Simulation summary

1. Ba2SrCaSe4 (P2/m): r2SCAN+rVV10 nearest-neighbour Ca–Se distance 3.06 Å, nearest-neighbour Sr–Se distance 3.12 Å, nearest-neighbour Ba–Se distance 3.23 Å